DFT results

When InAl<sub>3</sub>Se<sub>4</sub> (space group P6<sub>3</sub>mc) (under an applied pressure of 4.5 GPa) is calculated with r²SCAN+D3(BJ), the change in volume is -10.11 %. We ran HSE06 hybrid DFT on Zn<sub>4</sub>SSe<sub>3</sub> (space group P3m1) (under an applied pressure of 4.5 GPa) and found that its change in volume is -5.922 %. We ran r2SCAN meta-GGA on Sr<sub>2</sub>NbO<sub>4</sub> (space group I4/mmm) (under an applied pressure of 5 GPa) and found that its change in volume is -3.239 %. We ran r2SCAN meta-GGA on TiSiC2 (space group P3m1) (at 6 GPa) and found that its change in volume is -3.062 %. When SnSiGe2 (space group R3m) (at 0.5 GPa) is calculated with r2SCAN meta-GGA, the change in volume is -0.747 %. We ran r2SCAN meta-GGA on Ti<sub>2</sub>CoAl<sub>3</sub> (space group R-3m) (under an applied pressure of 2 GPa) and found that its change in volume is -1.357 %. When Cd<sub>2</sub>GeSiAs<sub>4</sub> (space group I-4) (under an applied pressure of 3 GPa) is calculated with HSE06 hybrid DFT, the change in volume is -4.130 %. We ran r2SCAN meta-GGA on InAl<sub>2</sub>N<sub>3</sub> (space group P3m1) (under an applied pressure of 4.5 GPa) and found that its change in volume is -2.352 %.